Compound & Theory & Remark & Standard deviation among samples of the (+2/0) adiabatic transition level, each charge's most stable site [eV] \\
\hline
oxygen vacancy in amorphous In–Zn–O (In:Zn = 2:1) & HISS & a learned potential made the glass; not checked against measurements; some of its traps are shallow in r2SCAN, and may ionise in a larger cell & 0.16 \\
O-vacancy defect in amorphous In$_2$O$_3$ & r²SCAN & a learned potential made the glass; not checked against measurements; the RPA puts such levels lower in energy; some of its traps are shallow in r2SCAN, and may ionise in a larger cell & 0.10 \\